Calculated properties

silicon carbide (SiC) (space group #216), recoiling C atom, [-0.2 -1 -0.57] recoil in a 184-atom cell at 0 K, 4-fold Si coordination, launched 29° from the vector to a bonded neighbour, initial line of flight passing 0.9 Å from the Si atom 1.6 Å ahead
functional: r²SCAN molecular dynamics
remark: not checked against measurements
total formation energy of the relaxed defects left by a recoil of 35.7 eV: 6.41 eV
total formation energy of the relaxed defects left by a recoil of 61.6 eV: 9.56 eV
total formation energy of the relaxed defects left by a recoil of 81 eV: 11.70 eV
total formation energy of the relaxed defects left by a recoil of 88.7 eV: 11.66 eV

aqueous Si–Si hydrolysis of the silicon model cluster SiH(SiH3)2–SiH3, direct mechanism in pure water, no adduct, 2 extra explicit H2O
functional: LC-ωPBE-D3(BJ)/SMD//B3LYP-D4
remark: this method missed its lab check
effective activation Gibbs energy at 25 °C (maximum rise above the lowest preceding minimum, reactants included): 166.1 kJ/mol
log10 of the Eyring rate constant per bond (s⁻¹) in pure water at 25 °C: -16.3

amorphous Ga-Zn oxide (Ga:Zn = 1:1), O atom (neighbours Ga at 1.85 Å (which has 4 O), Ga at 1.89 Å (4 O), Ga at 1.98 Å (3 O); 3.07 Å from the defect) at an O vacancy (charge 0; the missing O was bonded to 1 Ga and 3 Zn; nearest metals Zn at 1.6 Å, Ga at 1.6 Å, Zn at 1.8 Å, Ga at 3.0 Å and Zn at 3.0 Å)
functional: LAK with a full core hole on r²SCAN geometries
remark: such values missed their lab check; a learned potential made the glass
ΔE_onset (O K-edge XAS, relative to the same atom without the defect): -0.39 eV
O K-edge XANES centroid shift (same atom, with defect minus without): 0.02 eV

the reaction SiHCl3* → SiHCl2* + Cl* on Co/Si-terminated CoSi(100) precovered with 1.3 iPr-amd per nm², 1.56 nm² cell, iPr-amd: N,N'-diisopropylacetamidinate
functional: rev-vdW-DF2
remark: this method missed its lab check on clean surfaces' barriers; the saddle is mainly another motion than the bond's breaking
reaction barrier measured from the adsorbed reactant: 0.13 eV
reverse activation energy relative to the separately adsorbed products: 1.88 eV

zinc(II) oxide (ZnO), N_O–Cu_Zn, charge -1, spin 1/2, about C3v symmetry, nucleus: Zn with 4 O at 1.95 to 1.98 Å, 3.25 Å from the atom with the most spin, mean of 3 alike
functional: HSE06
remark: the isotropic part lacks core polarization
⁶⁷Zn principal hyperfine coupling constant (smallest in magnitude): 1.38 MHz
intermediate-magnitude principal value of the ⁶⁷Zn hyperfine tensor: 1.69 MHz
largest-magnitude principal value of the ⁶⁷Zn hyperfine tensor: 2.45 MHz

interstitial Ag near the a-Al2O3/a-InGaZn4O7 interface, interface 1, 0.1 Å into a-InGaZn4O7, charge +3: bonded to 4 O, charge +1: bonded to 4 O + 1 Zn
functional: TASK
remark: one site in one model; one charge is only metastable; the glass itself may hold the carrier; not converged with the cell's size; its depth differs with its charge
trap energy ET − EV for the +3/+2 transition, with respect to the a-InGaZn4O7 valence band: -0.24 eV

the reaction ZrHBr3* → ZrBr3* + H* on Al-terminated D023-ZrAl3(110)
functional: r²SCAN+rVV10//rev-vdW-DF2
remark: the same calculation in rev-vdW-DF2 missed its lab check
reaction barrier measured from the adsorbed reactant: 0.73 eV

hydroxylated α-Al2O3(0001) slab bearing 15.3 bridging OH per square nanometer of surface, band of the Mo-O stretch of O bonded to Al and Mo (one mode per cell) at the reacting site after the step O-MoCl4* + H2O → O-MoCl3(OH)* + HCl (earlier: MoCl5 binds at O-H and loses Cl as HCl), cell area 1.4 nm²
functional: PBEsol
remark: such values missed their lab check in r2SCAN+rVV10; the product may have lower forms
vibrational frequency in the harmonic approximation: 880 cm^-1

amorphous ZrF4, reaction Zr* + 4 F* + pyridine(g) → Zr vacancy + ZrF4(py)(g) (py = pyridine) at a top Zr atom (originally bonded to 6 F), 1.39 nm² cell
functional: HSE06-D3(BJ)//r²SCAN+rVV10
remark: not checked against measurements; one site of one small amorphous model
overall ΔE per removed atom: 1.67 eV

α-cristobalite SiO2(101) with 4.9 single silanols per nm², C atom (in C5H14OSbSeSi; bonded to 2 H, O and C) of the adsorbed product of the step O-Sb(OEt)2* + Se(SiMe3)2 → O-Sb(OEt)(Se(SiMe3))* + SiMe3(OEt) (earlier: Sb(OEt)3 binds at O-H and loses OEt as EtOH), coverage 0.61 per nm²
functional: r²SCAN on r²SCAN+rVV10 geometries
remark: the product may have lower forms
Bader atomic charge q(C) in the electronic ground state: 0.48 e

dissociation of adsorbed Cu(CH3N(CH3)CH2C(CH3)O) into adsorbed Cu and adsorbed CH3N(CH3)CH2C(CH3)O on the Al/Cu-terminated (001) surface of η2-CuAl, indexed with b < c < a
functional: rev-vdW-DF2
remark: the saddle has no imaginary mode on a rigid slab
transition-state Cu–N bond length for the bond being broken: 2.66 Å
q_ads(TS), net Bader charge: -2.06 e
zero-point energy contribution to the forward activation barrier: -0.04 eV

monolayer of MoS2, then modified (added O: 11.5 per nm²), recoil ejection of SO2 from the surface, kick along the outward normal to the group SO2 as a whole, which has 2 S-O bonds to the surface and whose S lies 3.55 Å below the highest atom, 1.40 nm² cell at 0 K
functional: r²SCAN molecular dynamics
remark: not checked against measurements; may be off, as the trajectory didn't conserve energy well; the threshold for a recoil of one of its atoms alone could be quite different
threshold recoil energy for ejection of S as SO3: 2.70 eV

elementary step SiH2Cl2* → SiHCl2* + H* on NiSi(111) (Ni/Si termination, CH2CHCH2 precoverage 1.7 nm⁻²), surface cell area 1.16 nm²
functional: harmonic transition-state theory on rev-vdW-DF2
remark: this method missed its lab check on clean surfaces' barriers; the saddle is mainly another motion than the bond's breaking
base-10 logarithm of the forward reaction rate constant in s⁻¹ at 200 °C: 10.2
base-10 logarithm of the forward reaction rate constant in s⁻¹ at 300 °C: 10.5
base-10 logarithm of the forward reaction rate constant in s⁻¹ at 400 °C: 10.6
log₁₀(k_−1/s⁻¹), reverse step, per site with θ = 1 for each reacting adsorbate, T = 300 °C: -0.3
base-10 logarithm of the reaction probability per incident gas molecule at 300 °C, if not blocked by the layer: -1.9

amorphous In-Ga mixed oxide with a molar In-to-Ga ratio of 3:1, O atom (of a hydroxyl; neighbours Ga at 1.88 Å (which has 5 O), In at 2.16 Å (6 O), In at 2.63 Å (6 O); H at 0.991 Å; 0.99 Å from the defect) at interstitial H (charge -1; as a hydroxyl; nearest metals Ga at 2.3 Å, Ga at 2.4 Å, In at 2.8 Å, In at 3.0 Å and In at 3.1 Å)
functional: r2SCAN
remark: such values missed their lab check; a learned potential made the glass; it may ionize in a larger cell; metals trap two of the electrons, and in HSE06 such forms are almost never as stable as charge +1; the sign means little, as η is near 1
C_Q (e²qQ/h) of ¹⁷O: 5.62 MHz
quadrupolar asymmetry: 0.80

H-covered Ge(001)-2×1, reaction GaCH3(g) + H* → GaH(CH3)* (insertion in a surface bond) at a surface Sn atom next to Ge, 2.56 nm² cell
functional: r²SCAN+rVV10
TS distance between the Ga and Sn atoms that become bonded: 3.45 Å
TS distance between the Ga and H atoms that become bonded: 1.63 Å
R(Sn-H) in the transition-state geometry, bond broken: 2.20 Å
lower bound on the imaginary frequency of the transition state: 278 cm^-1

aqueous cleavage of the Si-As bond of SiH2(OH)-AsH2 (a cluster model of arsenic-doped silicon) by HF with H3O⁺, 3 extra explicit H2O, [preassociated etchant] = 1 M, associative mechanism
functional: LC-ωPBE-D3(BJ)/SMD//B3LYP-D4
remark: this method missed its lab check
ΔG(TS4) vs. separated reactants (Si–As cleavage, 25 °C): 27.4 kJ/mol
Gibbs free energy of the product complex relative to the separated reactants at 25 °C: -57.3 kJ/mol